Simulation summary

crystal	space group	case	theory	remark	result	expt.
YBi₃O₆	Im-3m	-	DFT (r2SCAN)	-	shear modulus 37 GPa; Young's modulus 100 GPa	-
Ta₂FeCo₃Al₂	Pn-3m	-	DFT (r2SCAN)	-	net magnetic moment 0.38 μB/atom	-
BiZnO₂Cl	P4mm	-	r2SCAN+D4	-	formation energy -1.51 eV/atom	-
LaY2In3O9	P63cm	(11-20) surface	DFT (r2SCAN)	on (11−20), O nearest to In, H to O	barrier to splitting adsorbed H2O in r2SCAN 0.44 eV; transition-state energy for splitting H2O in r2SCAN -0.71 eV	-
Sr₂Y₂Cu₅Al	R3m	-	DFT (r2SCAN)	-	density 4.84 g/cm³; energy above competing phases 32 meV/atom; cohesive energy 3.71 eV/atom; states at Fermi level 0.57 per eV per atom	-
WN	P6₃/mmc	-	DFT (r2SCAN)	-	shear modulus 249 GPa; Young's modulus 621 GPa	WN (phase not stated): Young's modulus = 390 GPa (single crystal)
BaOs2B2	Fddd	-	DFT (r2SCAN)	-	net magnetic moment 0.00 μB/atom	-
LiCu₃S₂	Pn-3m	-	DFT (r2SCAN)	-	net magnetic moment 0.00 μB/atom	-
Zn2SeS	P-4m2	-	r2SCAN+rVV10	-	shear modulus 32 GPa; Young's modulus 85 GPa	-
LiSrMgGaSe₄	I-4	Sr-site K	the study of a defect (r2SCAN, along one configuration coordinate)	-	width of the defect's emission band at half its height, at 300 K 0.45 eV; defect's Huang-Rhys factor 27.9	-
K₂PtO₄	I4/mmm	-	DFT (r2SCAN)	-	net magnetic moment 0.00 μB/atom	-
Tl4RhRu3O14	Pmma	-	DFT (r2SCAN)	-	bulk modulus 174 GPa	-